## Si vacancy near the interface of nitrided SiO2 on the polar faces of 4H-SiC, 3.8 Å into the 4H-SiC from interface 2, the C face, (000-1), of 4H-SiC against nitrided SiO2, at a site bonded to 4 C
HSE06 results
remark: one site in one model; this method missed its lab check
effective U for charge state -2: 0.40 eV
effective U for charge state -3: 0.59 eV